Simulation summary

Formula; Case; Functional; Remark; Result
V_O near the HfO₂/GaAs(110) interface; a-HfO₂ region, 5.4 Å from interface 1 (top face of GaAs(110) facing HfO₂), 3-fold coordinated to Hf; DFT-HSE06; "one site in one model; this method missed its lab check"; isotropic part of the 177Hf hyperfine tensor at the atom with the largest spin, charge state +1 98.5 MHz
V_O near the HfO₂/GaN(0001) interface; 1.9 Å deep in a-HfO₂ on N-face GaN (0001̄), interface 2, 2 Hf neighbours; DFT-HSE06; "one site in one model; this method missed its lab check"; isotropic part of the 177Hf hyperfine tensor at the atom with the largest spin, charge state +1 309.2 MHz
V_O + F near the interface of o-HfO₂(100) on amorphous SiO₂; offset 0.7 Å from interface no. 1 toward the interior of the orthorhombic HfO₂; DFT-HSE06; "one site in one model; this method missed its lab check"; isotropic part of the 177Hf hyperfine tensor at the atom with the largest spin, charge state 0 -17.9 MHz